Task: estimate the DFT-r2SCAN result for Mn2N3 (Pbca).
Answer: theoretical density 3.83 g/cm3, E_coh 4.13 eV/atom and density of states at the Fermi level 0.408 per eV per atom

Q: What does r2SCAN+rVV10 give for trigonal YMg3P3 (P-31m)?
A: The net magnetization is 0.00 μB/atom.